DFT results

Compound, Case, Theory, Remark, "Infrared intensity (per cell, field normal to the surface) [km/mol]"
OH-terminated α-cristobalite SiO2(101) with 4.9 single Si-OH groups per nm², "band of the O-H stretch of weakly hydrogen-bonded OH bonded to Si (the lower in wavenumber of 2 such; 3 modes per cell) at the reacting site before the step O-H* + Hf(OMe)4 → O-Hf(OMe)3* + MeOH, 1.6 nm² surface cell", GGA-PBEsol, not checked against measurements, 43